DFT results

Formula; Symmetry; Case; Functional; Remark; Result; lab value
hexagonal Al3 Th1; P63/mmc; -; r²SCAN; -; "shear modulus 46 GPa; Young's modulus 118 GPa"; -
orthorhombic Cd1 Cs2 O7 Zn5; Pmn21; Li substituting for Zn; the study of a defect (r2SCAN+rVV10, against HSE06's band edges, with one trapped carrier's self-interaction removed); -; dopant's formation energy in mid-gap 0.04 eV; -
orthorhombic O4 Ti2 V1; Imma; -; r²SCAN; -; net moment 0.14 μB per atom; -
orthorhombic Cu1 Li3 O2; Ibam; vacant Li site; a hydrogen-like model (on r2SCAN's band mass); a hydrogen-like estimate; "defect's acceptor level, above the valence-band top 0.13 eV; defect's deepest level, from the nearer band edge 0.13 eV"; -
hexagonal Ge4 Pd6 Sm1; P-6m2; -; r²SCAN; -; "shear modulus 46 GPa; Young's modulus 124 GPa"; -
monoclinic C3 Hf4 K2 O6 Zr2; C2/m; -; r²SCAN; -; bulk modulus 116 GPa; -
Pb2P2S6; P21/c; -; HSE06; -; calculated band gap 2.99 eV; band gap = 2.57 eV
TlBaBiTeO6; P4/nmm; (001) surface; r2SCAN+rVV10; -; ionization potential 5.79 eV; -
rhombohedral B1 La1 N2; R-3c; neutral vacant B site, B-rich; r2SCAN+rVV10; -; defect formation energy 6.44 eV; -
orthorhombic Ni4 Si1 Y1; Cmmm; -; r²SCAN; -; volume 13.3 Å³ per atom; -
tetragonal Hf2 Si2 Zr1 (111) surface; P4/mbm; -; r²SCAN; -; work function 4.15 eV; -
Nb6HgAl; P4/nmm; -; r²SCAN; -; volume 18.1 Å³ per atom; -
orthorhombic Cs1 O6 Ti3; Immm; -; r2SCAN+rVV10; -; "density 4.26 g/cm³; energy above competing phases 3 meV/atom; cohesive energy 6.44 eV/atom"; -
orthorhombic Co2 Sc1 Si2 Ti1; Pmn21; -; r²SCAN; -; bulk modulus 150 GPa; -
monoclinic Bi1 O6 Re2; C2/c; -; r²SCAN; -; volume 12.2 Å³ per atom; -
triclinic LiHCO3; P-1; -; r2SCAN+rVV10; -; "shear modulus 10 GPa; Young's modulus 27 GPa"; -
tetragonal Co1 Cr5 Si2; P-4m2; -; r²SCAN; -; energy of formation -0.09 eV per atom; -
tetragonal S5 Y2 Zn2; P-4m2; -; r²SCAN; -; energy of formation -1.75 eV per atom; -
FeB2; Pnma; -; r²SCAN; -; net moment 0.00 μB per atom; -
rhombohedral O12 W1 Y6; R-3; -; HSE06; -; net moment 0.00 μB per atom; -
tetragonal As4 Ga5 Sb1; I-4; -; r²SCAN; -; bulk modulus 68 GPa; -
Ta8SiBSb4H2; I422; -; r²SCAN; -; net moment 0.00 μB per atom; -
rhombohedral Li2 O4 W1 (21-31) surface; R-3; -; r²SCAN; -; surface energy 0.43 J/m²; -
triclinic Au2 O48 Sr16 Ti11 Zr3; P1; -; r2SCANh; -; calculated band gap 1.87 eV; -
WMo2GeSi5; Cmmm; -; r²SCAN; -; energy of formation -0.34 eV per atom; -
triclinic Ag15 Al16 Bi1 S24 Te8; P1; no spin; r2SCANh; -; volume 23.5 Å³ per atom; -
Ba4AgTa3O12; R-3m; -; r²SCAN; -; "density 7.86 g/cm³; energy above competing phases 23 meV/atom; cohesive energy 6.50 eV/atom"; -
Ta3W5Pt; P4/nmm; -; r²SCAN; -; net moment 0.00 μB per atom; -
tetragonal Ca4 N4 Zr1; I4/m; -; r2SCANh; -; net moment 0.00 μB per atom; -
Rh; C2/m; -; r²SCAN; -; energy of formation 0.05 eV per atom; -
Li7Ag2As3; Cc; interstitial H; r2SCAN+rVV10, against HSE06's band edges; -; "defect's donor level, below the conduction-band bottom 1.20 eV; defect's acceptor level, above the valence-band top 0.09 eV; defect's deepest level, from the nearer band edge 0.09 eV; formation energy of interstitial H⁺ at the valence-band top 1.52 eV"; -
orthorhombic Cd1 Co1 O3; Pnma; -; r²SCAN; -; volume 10.5 Å³ per atom; -